Simulation summary

crystal & symmetry & case & method & remark & result & measured \\
\hline
Sr$_2$LaSbO$_6$ & P2$_1$/c, no. 14 & - & HSE06 hybrid DFT & - & magnetization M 0.00 μ_B/atom & - \\
CdZnTeS & R3m & - & r2SCAN meta-GGA & - & theoretical smallest direct gap 0.11 eV & - \\
ordered NaIn$_{0.5}$Al$_{0.5}$Te$_2$ & I$\bar{4}$, no. 82 & - & a photodiode's simulation (drift-diffusion, with HSE06's gap and AMSET on r2SCAN's bands) & - & saturation photocurrent per unit area 729.1 A/cm²; quantum efficiency under 213 nm illumination 100 % & - \\
TaW$_7$ & Im$\bar{3}$m, no. 229 & spin-orbit: if heavy & the bands' velocities (r2SCAN, with PBEsol's spin-orbit correction) & - & ω$_p$ (r2SCAN + SOC correction, if any) 6.41 eV & - \\
Ba2NdSbO6 & R-3 & - & r2SCAN meta-GGA & - & calculated density 6.68 g/cm3; energy relative to the most stable decomposition products -89 meV per atom & - \\
Ba3B2N4 & P212121 & - & HSE06 hybrid DFT & - & theoretical smallest direct gap 3.75 eV & - \\
ThCr$_2$B$_6$ & Immm, no. 71 & - & r2SCAN, for the best-conducting or the mean polarisation & above a zero of ε1 at 1.53 eV that is too damped to count & lowest plasmon resonance energy (max-conductivity or avg. polarization) 10.47 eV & - \\
La3Pd7Ge4 & Immm & - & r2SCAN meta-GGA & - & compression modulus 113 GPa & - \\
CsPt$_2$S$_3$ & R$\bar{3}$m, no. 166 & - & r2SCAN meta-GGA & - & largest principal value of the r2SCAN BTE lattice thermal conductivity tensor at 300 K 3.78 W/(m K) & - \\
Y$_2$Sc$_2$Tl$_2$O & I4/mmm, no. 139 & - & Boltzmann equation in the hybrid HSE06 & - & κ$_C$/(κ$_P$ + κ$_C$) at 300 K (phonon BTE, HSE06) 1.40 %; mean frequency-normalised phonon linewidth at 300 K from HSE06 Boltzmann transport 1.35 % & - \\
HoMnGe & Pnma & - & r2SCAN, from the optical spectrum & - & conduction-electron plasma energy 1.94 eV & - \\
Ti3Mn2Hg & P4/mmm & - & r2SCAN meta-GGA & - & modulus of elasticity in shear 50 GPa; Young's modulus 126 GPa & - \\
high-temperature germanium disulphide & - & - & Boltzmann equation in r2SCAN+rVV10 & - & ratio of coherence conductivity κ$_c$ to total lattice thermal conductivity κ$_L$ at 300 K (BTE with the r2SCAN functional) 15.42 %; ratio of maximum to minimum directional lattice thermal conductivity at 300 K from the Boltzmann transport equation with the r2SCAN functional 3.22; lowest directional κ$_L$ at 300 K (r2SCAN+vdW) 0.523 W/(m K); mode-averaged phonon linewidth normalized by frequency at 300 K in r2SCAN with van der Waals corrections 1.4 %; average κ$_L$ at 300 K (BTE, r2SCAN) 1.28 W/(m K) & - \\
CaHg$_2$ & P6/mmm, no. 191 & - & r2SCAN meta-GGA & - & volume per atom 25.2 Å³/atom & - \\
Nd$_3$AlO$_6$ & Cmc2$_1$, no. 36 & - & r2SCAN meta-GGA & - & total (electronic + ionic) dielectric constant 14.1 & - \\
(312) Na$_7$Cd$_5$ surface & C2/m, no. 12 & - & r2SCAN+rVV10 & - & surface energy 0.46 J/m² & - \\
Lu$_4$B$_3$C$_4$ & C2/m, no. 12 & species: O2 & r2SCAN meta-GGA & - & negative of the reaction energy for O$_2$ uptake 11.11 eV per molecule; first-step O$_2$ uptake by mass 7.7 % & - \\
ilmenite nickel titanium trioxide & R$\bar{3}$, no. 148 & - & r2SCAN meta-GGA & - & phonon MFP at 50% of cumulative κ$_L$ at 300 K from the Boltzmann transport equation with r2SCAN 60.0 nm; 4-phonon to total scattering rate ratio for heat-carrying modes (phonon BTE, r2SCAN, 300 K) 4.2 % & - \\
Cu$_2$CdSnSeS$_3$ & Cm, no. 8 & - & the Bethe-Salpeter equation for an X-ray absorption spectrum (on r2SCAN's bands) & - & Bethe–Salpeter S 1s photoabsorption cross section at the lowest-energy peak 0.19 Mb & - \\
Sc$_3$PbS & Cmcm, no. 63 & - & r2SCAN meta-GGA & - & volume per atom 21.7 Å³/atom & - \\
NbO$_2$F (niobium dioxide fluoride) & Cc, no. 9 & (010) face & r2SCAN meta-GGA & - & E$_{vac}$ − E$_{VBM}$ 8.15 eV & - \\
Ba3Pt2Zn3 & Cmcm & - & r2SCAN meta-GGA & - & calculated density 7.32 g/cm3; energy relative to the most stable decomposition products 20 meV per atom; E$_{coh}$ 3.33 eV atom⁻¹; DOS at the Fermi level 0.57 per eV per atom & - \\
Sc$_4$Ti$_3$O$_{12}$ & P$\bar{1}$, no. 2 & - & r2SCAN meta-GGA & - & modulus of elasticity in shear 96 GPa; Young's modulus 250 GPa & - \\
(104) Sc$_3$TiNi$_4$ surface & P4/mmm, no. 123 & NSP calculation & r2SCAN meta-GGA & - & WF 3.65 eV & - \\
Co$_2$Al$_3$ & I4/mmm, no. 139 & - & r2SCAN meta-GGA & - & modulus of elasticity in shear 101 GPa; Young's modulus 251 GPa & - \\
(001) SrRhGe$_2$ surface & Cmcm, no. 63 & - & r2SCAN meta-GGA & - & WF 3.65 eV & - \\
wurtz-kesterite Li$_2$ZnSnS$_4$ & - & - & r2SCAN+rVV10 & - & modulus of elasticity in shear 20 GPa; Young's modulus 52 GPa & - \\
(10$\bar{1}$0) hexagonal cadmium(II) telluride surface & - & - & r2SCAN+rVV10 & - & E$_{vac}$ − E$_{VBM}$ 5.54 eV & CdTe (F-43m): ionisation energy 5.8 eV \\
RbZnTiOF5 & Imma & - & HSE06 hybrid DFT & - & theoretical smallest direct gap 5.01 eV; theoretical band gap with SOC 5.01 eV; calculated density 3.73 g/cm3; energy relative to the most stable decomposition products 35 meV per atom & - \\
Ba3Al2P4 & Pnma & - & r2SCAN meta-GGA & - & modulus of elasticity in shear 26 GPa; Young's modulus 65 GPa & - \\
Ca3In4O9 & Cmm2 & - & HSE06 hybrid DFT & - & theoretical band gap 2.60 eV & - \\
BaAg(SO4)2 & C2/m & - & r2SCAN meta-GGA & - & magnetization M 0.00 μ_B/atom & - \\